Within transition-state theory on r2SCAN+rVV10, one He atom in amorphous SiBCN with 8% H (modelled as Si28B24N54C8H10) (remark: not checked against measurements; the glass is a bond-switching model; uncertain by an order of magnitude or more; a real film may be far more permeable) is found to have a log10 P (P in mol m⁻¹ s⁻¹ Pa⁻¹, dilute gas, 25 °C, median of 5 cells) of -18.0, a log10 P (P in mol m⁻¹ s⁻¹ Pa⁻¹, dilute gas, 200 °C, median of 5 cells) of -16.2 and a log10 P (P in mol m⁻¹ s⁻¹ Pa⁻¹, dilute gas, 400 °C, median of 5 cells) of -15.3.
Within transition-state theory on r2SCAN+rVV10, one H2 molecule in trigonally bonded (sp²) a-BN (bottleneck of one cell, d(center–nearest atom) = 1.6 Å in the unperturbed host, guest–host d$_{min}$ = 1.50 Å for H···N) (remark: not checked against measurements; the glass is a bond-switching model; for the intact gas, which may also react with the glass; the gas reacts beyond the saddle; uncertain by an order of magnitude or more; a real film may be far more permeable) is found to have a base-10 logarithm of the gas permeability of that cell in mol/(m·s·Pa) at 25 °C in the dilute limit of -53.5, a base-10 logarithm of the gas permeability of that cell in mol/(m·s·Pa) at 200 °C in the dilute limit of -38.8 and a base-10 logarithm of the gas permeability of that cell in mol/(m·s·Pa) at 400 °C in the dilute limit of -31.4.
Within transition-state theory on r2SCAN+rVV10, one He atom in non-crystalline GeS$_{2}$ (bottleneck of one cell, d(center–nearest atom) = 2.49 Å in the unperturbed host, guest–host d$_{min}$ = 2.69 Å for He···S) (remark: not checked against measurements; a learned potential made the glass; uncertain by an order of magnitude or more; a real film may be far more permeable) is found to have a base-10 logarithm of the gas permeability of that cell in mol/(m·s·Pa) at 25 °C in the dilute limit of -18.1, a base-10 logarithm of the gas permeability of that cell in mol/(m·s·Pa) at 200 °C in the dilute limit of -16.3 and a base-10 logarithm of the gas permeability of that cell in mol/(m·s·Pa) at 400 °C in the dilute limit of -15.3.
One CH4 molecule in Si$_{32}$C$_{16}$O$_{48}$H$_{32}$ model of organosilicate glass (SiCOH) in which one bridge in four is CH$_{2}$ was studied in transition-state theory on rev-vdW-DF2 on r2SCAN+rVV10 geometries (remark: not checked against measurements; the glass is a bond-switching model; uncertain by an order of magnitude or more; a real film may be far more permeable; in some cells one of the path's saddles is unconfirmed, so the barrier may be too low), where its log10 P (P in mol m⁻¹ s⁻¹ Pa⁻¹, dilute gas, 25 °C, median of 5 cells) equals -33.1, its log10 P (P in mol m⁻¹ s⁻¹ Pa⁻¹, dilute gas, 200 °C, median of 5 cells) equals -26.3 and its log10 P (P in mol m⁻¹ s⁻¹ Pa⁻¹, dilute gas, 400 °C, median of 5 cells) equals -22.8.